We ran GGA-PBEsol on a Br atom occupying a Li lattice site (site 2 of 2) in hexagonal LiO (space group P6₃/mmc, No. 194) (1/16 substitution) and found that its lattice constant c is 7.769 Å, its mean distance from the doped site to its 6 nearest neighbours is 2.389 Å and its change in volume per atom is 13.67 %.